Simulation summary

SiH(NMe2)3 adsorbed on bare Ir(111), 0.98 intact molecules per nm² by rev-vdW-DF2 (remark: at best metastable, as a reacted form is lower in r2SCAN+rVV10) → shortest interfacial H-Ir bond, adsorbate H to substrate Ir 1.72 Å